First-principles data

α-cristobalite SiO2(101) with 4.9 Q³ silanols/nm², surface O atom (bonded to H and Si, and to Mo of the adsorbate; donating an H bond to O; 0.3 Å below the adsorbate-free surface's top heavy atom) beside the adsorbed product of the step Mo(CO)6 → Mo(CO)5* + CO, coverage 0.61 per nm²
functional: r2SCAN ΔSCF on r2SCAN+rVV10 geometries
remark: its lab check passed, but had no case like this; the product may have lower forms
O 1s core-electron binding energy (CEBE) from the adsorbate-free substrate's vacuum level on a scale anchored to one measured line: 538.86 eV
ΔBE(O 1s) vs. the substrate peak: 0.89 eV
O 1s CLS in the initial-state approximation, relative to the substrate peak: 0.88 eV
final-state relaxation term in BE(O 1s) − BE(substrate O 1s): 0.01 eV

clean (0001)-oriented α-Al2O3 surface, surface O atom (bonded to H and 3 Al; 0.1 Å below the adsorbate-free surface's top heavy atom) beside reacted HI (split into I (on Al) and H (on O)), coverage 0.73 per nm²
functional: PBEsol ΔSCF on r2SCAN+rVV10 geometries
remark: its lab check passed, but had no case like this; other products may be lower
O 1s core-electron binding energy (CEBE) from the adsorbate-free substrate's vacuum level on a scale anchored to one measured line: 537.88 eV
ΔBE(O 1s) vs. the substrate peak: 2.41 eV

surface-hydroxylated m-HfO2(-111) (2.3 OH_t and 2.3 OH_br per nm²), O atom (bonded to C, and to Hf of the surface; accepting an H bond from O) of intact adsorbed acetylacetone (enol), coverage 0.76 per nm²
functional: r2SCAN ΔSCF on r2SCAN+rVV10 geometries
remark: its lab check passed, but had no case like this; at best metastable, as a reacted form is lower; a bond of the surface opens
O 1s core-electron binding energy (CEBE) from the adsorbate-free substrate's vacuum level on a scale anchored to one measured line: 536.15 eV
ΔBE(O 1s) vs. the substrate peak: 0.94 eV
O 1s CLS in the initial-state approximation, relative to the substrate peak: 0.21 eV
final-state relaxation term in BE(O 1s) − BE(substrate O 1s): 0.73 eV